{"compound": "Au4ZnGe", "space_group": "Fddd", "system": "(010) surface, 11.3 Å film", "method": "HSE06", "work function [eV]": 4.9}
{"compound": "tetragonal Ni4Cu3Al intermetallic", "space_group": "I4/mmm", "system": "(100) surface, film thickness 9.0 Å", "method": "PBEsol", "work function [eV]": 4.9}
{"compound": "molybdenum telluride (MoTe2)", "system": "niobium incorporated on the molybdenum sublattice in a sheet, 1-in-12 replacement", "method": "MS-B86bl", "work function [eV]": 5.0}
{"compound": "tetragonal barium cobalt nickel phosphide (BaCoNiP2)", "space_group": "I-4m2", "system": "(100) surface, film thickness 5.7 Å", "method": "PBEsol", "work function [eV]": 3.7}
{"compound": "hexagonal Ca6PdBi2 intermetallic", "space_group": "P-62m", "system": "(10-10) surface, film thickness 21.7 Å", "method": "BEEF-vdW", "work function [eV]": 3.1}
{"compound": "Sc3IrGa2Al3", "system": "(10-10) film, about 12 Å thick (on the ordered crystal's own axes), with Si for the outermost Ga", "method": "HSE06", "work function [eV]": 3.3}
{"compound": "magnesium bismuth telluride (MgBi2Te4)", "system": "zirconium incorporated on the bismuth sublattice in a sheet, 1-in-8 replacement", "method": "PBEsol", "remark": "doubtful", "work function [eV]": 4.2}
{"compound": "SrRu2Ge2", "space_group": "Fddd", "system": "(001) surface, 9.7 Å film", "method": "LDA", "work function [eV]": 3.2}
{"compound": "YMnAu4", "space_group": "P4/mmm", "system": "(110) surface, 10.0 Å film", "method": "HSE06", "work function [eV]": 4.0}
{"compound": "Ca2Au2Al intermetallic", "system": "(100) slab, thickness t ≈ 15 Å (ordered-cell indices), Hg substitution at the outermost Au sites", "method": "r2SCAN", "work function [eV]": 2.8}
{"compound": "tetragonal Hf5MoRu4 intermetallic", "space_group": "P4/mmm", "system": "(101) surface, film thickness 12.6 Å", "method": "r2SCAN", "work function [eV]": 3.7}
{"compound": "cubic TaRu2In intermetallic", "space_group": "Fm-3m", "system": "(110) surface, film thickness 6.7 Å", "method": "BEEF-vdW", "work function [eV]": 4.6}